wurtzite AlN (space group P6_3mc), -0.75% isotropic strain within the (0001) plane; DFT (PBE); lowest zone-center optical phonon frequency (negative if imaginary): 234.4 cm-1; average ε∞: 4.523; vs experiment: unstrained AlN (P63mc): electronic permittivity = 4.6
wurtzite BP, under an applied pressure of 10 GPa; GFN1-xTB (tight binding); lowest zone-center optical phonon frequency (negative if imaginary): 185.8 cm-1